First-principles data

Formula & System & Method & Remark & Result \\
\hline
near-interface Si dangling bond backed by three O, SiO$_{2}$ on Si$_{0.75}$Ge$_{0.25}$(110) strained to Si & 4.3 Å into the amorphous SiO2 from interface 2, total charge 0, reaction: Si-H + H′2 → Si-H′ + HH′ & DFT (r2SCAN) & one path at one site in one model; the same calculation in HSE06 missed its lab check & energy barrier from the initial state to the transition state 2.50 eV; E$_{a}$,rev 2.41 eV; energy difference between final and initial states, E$_{f}$ − E$_{i}$ 0.09 eV \\
Si dangling bond (three O back bonds) near the interface of SiO$_{2}$ with the polar faces of 4H-SiC & 4.6 Å into the amorphous SiO2 from interface 1, the Si face, (0001), of 4H-SiC against SiO2, total charge 0, reaction: Si• + H2S → Si-SH + H & r2SCAN+rVV10 & one path at one site in one model; not checked against measurements & energy barrier from the initial state to the transition state 0.29 eV; E$_{a}$,rev 0.06 eV; energy difference between final and initial states, E$_{f}$ − E$_{i}$ 0.23 eV \\
As dangling bond (backed by one Al, one Ga and one In) near the interface of Al$_{2}$O$_{3}$ on As-terminated In$_{0.5}$Ga$_{0.5}$As(001) & 1.0 Å into the In0.5Ga0.5As from interface 2, the lower As-terminated (001) face of In0.5Ga0.5As against Al2O3, total charge 0, reaction: As-H + HCl → As-Cl + H2 & HISS & one path at one site in one model; an end point may not be fully relaxed; the climb out of an intermediate well exceeds this barrier; more than one step, with one saddle converged; not checked against measurements & energy barrier from the initial state to the transition state 0.11 eV \\
a regular Si-Si bond near the interface of SiO2 on Si(001) (model 3) & 1.6 Å into the Si from interface 1, total charge 0, reaction: Si-Si + NH3 → Si-NH2 + H-Si & HISS & one path at one site in one model; not checked against measurements & energy barrier from the initial state to the transition state 2.99 eV; E$_{a}$,rev 1.89 eV; energy difference between final and initial states, E$_{f}$ − E$_{i}$ 1.10 eV \\
three-coordinated Ge defect (2 × Ge, 1 × O neighbors) near the interface of Ge(001) with GeO$_{2}$ & 0.9 Å into the Ge from interface 1, total charge 0, reaction: Ge-H + NH3 → Ge-NH2 + H2 & HISS & one path at one site in one model; the bonds that change differ from those named; an end point may not be fully relaxed; may include a change elsewhere in the stack; more than one step, with one saddle converged; the path dips below its start; not checked against measurements & energy barrier from the initial state to the transition state 1.68 eV \\
regular Ga-O bond near the interface of an amorphous SiO$_{2}$ film on β-Ga$_{2}$O$_{3}$($\bar{2}$01) & 0.0 Å into the β-Ga2O3 from interface 1, total charge 0, reaction: Ga-O + H2O → Ga-OH + H-O & RPBE & one path at one site in one model; the bonds that change differ from those named; not checked against measurements & energy barrier from the initial state to the transition state 0.73 eV; E$_{a}$,rev 0.92 eV; energy difference between final and initial states, E$_{f}$ − E$_{i}$ -0.18 eV \\
•Ga≡N3 defect near the interface of SiO$_{2}$ on polar-face Al$_{0.25}$Ga$_{0.75}$N & 0.6 Å into the Al0.25Ga0.75N from interface 1, the metal face, (0001), of Al0.25Ga0.75N against SiO2, total charge 0, reaction: among the atoms of Ga• + HCl, a step that breaks Ga-Cl, Ga-H, Ga-O and Cl-H and forms Al-Cl and O-H & hybrid DFT (HSE06) & one path at one site in one model; a more direct path may be much lower; not checked against measurements & energy barrier from the initial state to the transition state 0.05 eV; E$_{a}$,rev 1.05 eV \\